crystal, symmetry, case, method, calculated energy gap [eV]
KHS, R3m, "(11-20) surface, 4.9 Å film", DFT-PBEsol, 3.22